B2GP-PLYP-D3(BJ)//ωB97X-D3(BJ) predicts that the gas-phase dissociative ionization e⁻ + SnMe3(CH2tBu) → SnMe3 + CH2tBu⁺ (rearranged) + 2 e⁻ (remark: not checked against measurements) has a minimum energy thermochemically required for the reaction at 0 K of 9.33 eV.
BEEF-vdW on rev-vdW-DF2 geometries gives an ordered monolayer of the carboxylic acid C19H38O2 (R-COOH → RCOO* + ½ H2, R = octadecyl) on unmodified tantalum (110) (remark: this kind of calculation missed its lab check; at one density or more, a carboxylate has bent over, and binds through its carbon too) a molecular areal density of lowest energy per molecule (candidates 3.72, 4.35 and 5.21) of 4.35 molecules/nm².